DFT results

Task: estimate the HSE06 hybrid DFT result for the (010) surface plane of monoclinic ZnB3O4(OH)3 in P2_1/c (top layer B, then OH, from the bulk band edges).
Answer: conduction band minimum below the vacuum level 1.27 eV

Task: estimate the r2SCAN meta-GGA result for the (114) surface plane of tetragonal CuAl3As2Se2 in P-4m2 (top layer CuAl3As2Se2, then CuAl3As2Se2, from the bulk band edges).
Answer: conduction band minimum below the vacuum level 3.64 eV

Q: What does r2SCAN+rVV10 give for the (110) surface plane of monoclinic AsSe2 in C2/m (top layer As, then AsSe, from the bulk band edges)?
A: The conduction band minimum below the vacuum level is 4.23 eV.

Task: estimate the r2SCAN+rVV10 result for the (011) surface plane of orthorhombic SrYAgTe3 in Cmcm (top layer Ag, then Te, from the bulk band edges).
Answer: conduction band minimum below the vacuum level 4.16 eV

Task: estimate the HSE06 hybrid DFT result for the (001) surface of MgCrO4 in C2/m (ending in 2 O over Mg, from the bulk band edges).
Answer: conduction band minimum below the vacuum level 4.67 eV

Task: estimate the HSE06 hybrid DFT result for the (201) surface of MnTiVSe2S2 in Cm (ending in half a plane of Mn over S, from the bulk band edges).
Answer: conduction band minimum below the vacuum level 4.07 eV

Q: What does r2SCAN meta-GGA give for the (100) surface of Ga8BiAs7 in F-43m (ending in half a plane of Ga over 4 As, 4 Ga and BiAs3, from the bulk band edges)?
A: The conduction band minimum below the vacuum level is 4.36 eV.

Q: What does HSE06 hybrid DFT give for the (110) surface plane of sulvanite-type copper tantalum telluride (top layer a half-occupied layer of Cu2Te2, then CuTaTe2, from the bulk band edges)?
A: The conduction band minimum below the vacuum level is 3.12 eV.

Q: What does r2SCAN meta-GGA give for the (101) surface plane of Co2Si-type distrontium germanide (top layer SrGe, then Sr, from the bulk band edges)?
A: The conduction band minimum below the vacuum level is 2.26 eV.

Q: What does HSE06 hybrid DFT give for the (001) surface plane of monoclinic AgV3O8 in P2_1/m (top layer Ag, then O, from the bulk band edges)?
A: The conduction band minimum below the vacuum level is 5.09 eV.

Task: estimate the HSE06 hybrid DFT result for the (201) surface plane of orthorhombic PbSn3Te4 in Cmmm (top layer PbSn3Te4, then PbSn3Te4, from the bulk band edges).
Answer: conduction band minimum below the vacuum level 3.71 eV

Task: estimate the r2SCAN meta-GGA result for the (001) surface plane of monoclinic MgH2Se2O8 in P2_1/c (top layer a half-occupied layer of Mg, then O, from the bulk band edges).
Answer: conduction band minimum below the vacuum level 4.76 eV

Task: estimate the r2SCAN meta-GGA result for the (011) surface plane of orthorhombic Ba2ScGaO5 in Imma (top layer a half-occupied layer of Sc, then O, from the bulk band edges).
Answer: conduction band minimum below the vacuum level 0.26 eV

Q: What does HSE06 hybrid DFT give for the (102) surface plane of defect chalcopyrite cadmium selenogallate (top layer Se, then CdGa2Se3, from the bulk band edges)?
A: The conduction band minimum below the vacuum level is 4.25 eV.

Task: estimate the HSE06 hybrid DFT result for the (101) surface of La2N2Se in C2/c (ending in La over N2Se, from the bulk band edges).
Answer: conduction band minimum below the vacuum level 1.45 eV

Task: estimate the r2SCAN+rVV10 result for the (111) surface plane of monoclinic Sr2CaSnTe4 in P2/m (top layer Sr2CaSnTe4, then Sr2CaSnTe4, from the bulk band edges).
Answer: conduction band minimum below the vacuum level 2.53 eV

Q: What does HSE06 hybrid DFT give for the (0001) surface plane of trigonal rubidium hexafluorohafnate(IV) (Rb2HfF6) in P-3m1 (top layer Rb, then 3 F, from the bulk band edges)?
A: The conduction band minimum below the vacuum level is 0.10 eV.

Task: estimate the HSE06 hybrid DFT result for the (001) surface of In2AsP in P-4m2 (ending in half a plane of In over P, from the bulk band edges).
Answer: conduction band minimum below the vacuum level 4.15 eV

Task: estimate the r2SCAN meta-GGA result for the (100) surface plane of marcasite-type nickel diselenide (top layer a half-occupied layer of Ni, then Se, from the bulk band edges).
Answer: conduction band minimum below the vacuum level 4.74 eV

Task: estimate the r2SCAN+rVV10 result for the (110) surface of Sr4BiAsO in I4mm (ending in half a plane of Sr over Sr2BiAsO, from the bulk band edges).
Answer: conduction band minimum below the vacuum level 1.05 eV

Task: estimate the r2SCAN+rVV10 result for the (210) surface plane of cubic Ba6ZrS8 in Fm-3m (top layer S, then Ba2ZrS2, from the bulk band edges).
Answer: conduction band minimum below the vacuum level 2.60 eV

Q: What does r2SCAN meta-GGA give for the (110) surface plane of orthorhombic perovskite cupric selenite (top layer O, then Se, O, O and 2 Cu, from the bulk band edges)?
A: The conduction band minimum below the vacuum level is 5.64 eV.

Q: What does HSE06 hybrid DFT give for the (11-23) surface plane of huntite-type samarium iron borate (top layer O, then 2 O, O and Sm, from the bulk band edges) (remark: 4f levels left out)?
A: The conduction band minimum below the vacuum level is 4.10 eV.

Task: estimate the HSE06 hybrid DFT result for the (11-1) surface plane of clinopyroxene CaZnGe2O6 in C2/c (top layer Ge, then O, from the bulk band edges).
Answer: conduction band minimum below the vacuum level 3.51 eV